DFT results

Formula  Symmetry  Case  Theory  Remark  Result
MgCdSn₄O₆  Pm  -2% biaxial strain in the (001) plane  MACE-MPA-0+D3(BJ) (machine-learned potential)  -  energy difference ΔE with respect to the unstrained lattice 0.763 meV/atom; average in-plane stress (σxx + σyy)/2 (tensile > 0) 0.012 GPa
M'-lutetium tantalate  P2/c  +1.5% biaxial strain in the (010) plane  HSE  -  strong optical absorption onset E_onset at 10 μm⁻¹ 6.116 eV; R at 589 nm 12.43 %; real refractive index (589 nm) 2.089; extinction coefficient k at 589 nm 0.000; real refractive index (193 nm) 3.013; extinction coefficient k at 193 nm 0.476
Hg₄SeSTe₂  I-4  -  GGA-PBEsol  -  enthalpy of formation -0.16 eV/atom
Hg2Be3Se3Te2  Cm  +2% uniaxial strain along [010]  r²SCAN  -  average volume per atom 23.9 Å³ per atom
phenacite-type zinc germanate  -  -3% uniaxial strain along [0001]  B3LYP  -  softest optical mode frequency at q = 0 (negative if unstable) 69.86 cm⁻¹
GdNi₂P₂  I4/mmm  -1.6% uniaxial strain along [100]  GGA-PBEsol  -  net spin moment 1.38 μB/atom
Y₃Ni₂AgAl₃  P-62m  -  SevenNet-0 (machine-learned potential)  without LO-TO splitting  highest phonon wavenumber at q = 0 (without LO–TO splitting) 256 cm⁻¹
Hg₂Zn₃STe₄  R3m  -  PET-MAD-S 1.6 (machine-learned potential)  -  G_Hill 18.25 GPa; modulus of elasticity (Hill average) 48.35 GPa; elastic tensor component C11 68.84 GPa; elastic tensor component C12 31.94 GPa; elastic tensor component C13 30.71 GPa; elastic tensor component C33 92.32 GPa
Li₂MgTiS₄  I-4  -  GGA-PBEsol  -  reciprocal of the direction-averaged inverse hole effective mass 1.464 m0
HfAu4  I4/m  -  r²SCAN  -  density 18.01 g/cm^3; average nearest-neighbor distance 2.856 Å; length of lattice vector a 6.650 Å; lattice constant c 4.030 Å; mean distance d_avg of the 12 nearest atoms from the Hf site 2.917 Å
WNi₃  Pm-3n  -  GGA-PBEsol  -  density of electronic states g(E) within roughly 0.2 eV on either side of the Fermi level 0.239 states/eV per atom; G_Hill 55.76 GPa; modulus of elasticity (Hill average) 156.5 GPa; elastic tensor component C11 502.7 GPa; elastic tensor component C12 154.0 GPa; elastic tensor component C44 19.42 GPa
Ta3NbRu2  P-1  -  MACE-MPA-0 (machine-learned potential)  -  G_Hill 73.00 GPa; modulus of elasticity (Hill average) 200.5 GPa; maximum zone-centre phonon frequency ω_max of the modelled cell 228.6 cm⁻¹; relative energy vs. Amm2 ordering 1.826 meV/atom; ν_VRH 0.373; speed of sound (longitudinal, polycrystalline) 5.086 km/s
Sr₃Ag₂Zn₂P₄  P-3m1  +1.2% biaxial strain in the (10-10) plane  r²SCAN  -  calculated energy band gap 0.00 eV
Ca₂Ti₂SnO₈  C2/m  -3% uniaxial strain along [001]  HSE06+BSE  -  EB of the lowest-lying direct exciton 1.130 eV; spectral position of the lowest-energy bright exciton 3.929 eV; BSE refractive index at 589 nm 2.127
BaMnNiAs2  I-4m2  spins parallel  GGA-PBEsol  -  length of lattice vector a 3.974 Å; lattice constant c 12.60 Å; density 6.691 g/cm^3; average nearest-neighbor distance 2.571 Å
In2S2Se  I41md  -  GGA-PBEsol  doubtful  reciprocal of the direction-averaged inverse hole effective mass 0.724 m0
Mg2Pt9Ir  P4/mmm  -  r²SCAN  -  density 18.26 g/cm^3; average nearest-neighbor distance 2.766 Å; length of lattice vector a 3.917 Å; lattice constant c 11.84 Å; mean distance d_avg of the 12 nearest atoms from the Ir site 2.773 Å
CdGe₃Zn₂O₆  Cmm2  -  vdW-DF-cx  -  density of electronic states g(E) within roughly 0.4 eV on either side of the Fermi level 0.220 states/eV per atom
CuRhF₆  P-31c  -  MACE-MPA-0 (machine-learned potential)  -  bulk modulus 35 GPa
La₂TiZnAs₂O₂  P-4m2  +0.75% uniaxial strain along [100]  GGA-PBEsol  -  calculated energy band gap 0.00 eV
ZrTi5S8  Cmmm  -3% uniaxial strain along [001]  optB88-vdW  -  density of electronic states g(E) within roughly 0.4 eV on either side of the Fermi level 0.745 states/eV per atom
HfNiGe  Pnma  -  PET-OMat-S (machine-learned potential)  -  average volume per atom 15.4 Å³ per atom
CaZnO2  Pmmn  +1.2% biaxial strain in the (001) plane  GGA-PBEsol  doubtful  reciprocal of the direction-averaged inverse hole effective mass 0.848 m0
Cs2NaCrF6  Fm-3m  -  HLE17  -  calculated energy band gap 3.20 eV